* TiW3 [R-3m], (0001) face, film thickness 4.6 Å: PET-MAD-S 1.6 (machine-learned potential) γ_surf 3.67 J/m^2
* PdNiIn2 [Fm-3m], (110) surface, 6.8 Å film: r²SCAN γ_surf 0.93 J/m^2
* CaAl2Se4 [I422], (100) surface, 11.2 Å film: GGA-PBEsol γ_surf 0.20 J/m^2
* Sc4GeO8 [C2/m], (100) face, film thickness 5.0 Å: r²SCAN γ_surf 1.18 J/m^2
* SrAu2AgZn2 [P-3m1], (10-10) surface, 11.6 Å film: PET-MAD-S 1.6 (machine-learned potential) γ_surf 1.04 J/m^2
* Rh2Sn [Pnma], (001) surface, 4.0 Å film: r²SCAN γ_surf 1.65 J/m^2
* BaCaPt [P4/nmm], (101) face, film thickness 12.2 Å: r²SCAN+SOC γ_surf 0.66 J/m^2
* Ta3MnRu2 [P4/mmm], (110) face, film thickness 8.6 Å: r²SCAN+rVV10 γ_surf 2.97 J/m^2
* Ac2S2Te [P-3m1], (10-11) face, film thickness 11.1 Å: HSE γ_surf 0.88 J/m^2
* LaAuZn2Si [Imm2], (100) face, film thickness 12.7 Å: WC (remark: doubtful: it includes the strain energy of another functional's geometry) γ_surf 1.54 J/m^2
* LaPdGa [P-62m], (10-10) face, film thickness 18.6 Å: optB88-vdW (remark: doubtful: it includes the strain energy of another functional's geometry) γ_surf 1.23 J/m^2
* TiB [Pnma], (110) surface, 4.1 Å film: GGA-PBEsol γ_surf 3.42 J/m^2